Calculated properties

Cl on O's site next to N on O's site in monoclinic ZrO2 (P21/c) (charge -1, spin 1/2, on the O site with 4 Zr at a mean 2.21 Å and the O site with 3 Zr at a mean 2.09 Å, about C1 symmetry, nucleus: Zr with 7 O at 2.06 to 2.30 Å, 5.56 Å from the atom with the most spin) was studied in HSE06 (remark: hardly checked against measurements for such a metal; much of the isotropic part may be the PAW potential's error; the isotropic part is numerically unsure by about 3 MHz; the orbital term is left out, and may be large; the isotropic part lacks core polarization), where its ⁹¹Zr hyperfine interaction tensor eigenvalue closest to zero equals -4.71 MHz, its A(⁹¹Zr) principal value (middle in magnitude) equals -5.49 MHz and its ⁹¹Zr hyperfine interaction tensor eigenvalue of greatest magnitude equals -5.82 MHz.

Within HSE06, Al on the Hf site next to W on the Hf site in ordered Hf0.5Zr0.5O2 (Pc, monoclinic) (polar orthorhombic phase, Hf and Zr in alternate (001) planes, charge 0, spin 1/2, about C1 symmetry, nucleus: Zr with 7 O at 2.01 to 2.35 Å, 3.46 Å from the atom with the most spin) (remark: hardly checked against measurements for such a metal; the isotropic part is numerically unsure by about 3 MHz; the isotropic part lacks core polarization) is found to have a ⁹¹Zr hyperfine interaction tensor eigenvalue closest to zero of -9.71 MHz, an A(⁹¹Zr) principal value (middle in magnitude) of -10.6 MHz and a ⁹¹Zr hyperfine interaction tensor eigenvalue of greatest magnitude of -11.4 MHz.